First-principles data

crystal	symmetry	case	method	remark	result
Hf2IrAgSn2	R3m	+1.6% uniaxial strain along [1-100], other dimensions held	PET-OMat-S+D3(BJ) (machine-learned potential)	-	E_strained − E_unstrained 3.363 meV/atom; longitudinal stress in uniaxial tension (+) or compression (−) 3.073 GPa
α-Si3N4	P31c	+1.5% uniaxial strain along [1-100], other dimensions held	MACE-MPA-0+D3(BJ) (machine-learned potential)	-	E_strained − E_unstrained 2.990 meV/atom; longitudinal stress in uniaxial tension (+) or compression (−) 6.093 GPa
zinc-blende gallium(III) arsenide	-	+1.6% uniaxial strain along [110], other dimensions held	PBE+D3(BJ)	-	E_strained − E_unstrained 2.358 meV/atom; longitudinal stress in uniaxial tension (+) or compression (−) 2.013 GPa
PtCrO2	C2/m	+2.4% uniaxial strain along [001]	MACE-MPA-0 (machine-learned potential)	doubtful	E_strained − E_unstrained 6.685 meV/atom; longitudinal stress in uniaxial tension (+) or compression (−) 8.029 GPa
SiGe	Pmma	-1.2% biaxial strain in the (100) plane	WC	-	E_strained − E_unstrained 3.538 meV/atom; average of the two in-plane principal stresses (tension taken as positive) -2.213 GPa
rock-salt magnesia	-	-1.6% uniaxial strain along [111]	PBE+D3(BJ)	-	E_strained − E_unstrained 2.619 meV/atom; longitudinal stress in uniaxial tension (+) or compression (−) -5.599 GPa
FeCoPtNi	Pmmm	+1% biaxial strain in the (001) plane	PET-OMat-S (machine-learned potential)	-	E_strained − E_unstrained 2.060 meV/atom; average of the two in-plane principal stresses (tension taken as positive) 2.602 GPa
WSSe	-	atomically thin sheet, +0.75% biaxial strain in its plane	DFT (PBEsol)	-	E_strained − E_unstrained 1.546 meV/atom; mean in-plane stress (σxx + σyy)/2 (negative in compression) 1.231 N/m